formula	system	theory	remark	¹¹⁵In quadrupolar coupling constant C_Q [MHz]
reduced-density amorphous InGaZnO4 (ρ = 5.24 g cm⁻³)	In atom (bonded to 4 O; 3.94 Å from the defect) at an O vacancy holding two H (charge 0; as two H on metals; the missing O was bonded to 2 Ga and 2 Zn; nearest metals Ga at 1.8 Å, Zn at 2.1 Å, Ga at 2.7 Å, Zn at 2.7 Å and Zn at 3.6 Å)	HSE06 on r2SCAN geometries	such values missed their lab check, which had only other elements; a learned potential made the glass; includes a lasting rearrangement of the glass; the sign means little, as η is near 1	-402
glassy In2O3	In atom (bonded to 5 O; 2.86 Å from the defect) at interstitial H (charge +1; as a hydroxyl; nearest metals In at 2.5 Å, In at 2.5 Å, In at 2.6 Å, In at 2.7 Å and In at 2.8 Å)	LAK on r2SCAN geometries	such values missed their lab check, which had only other elements; a learned potential made the glass	-239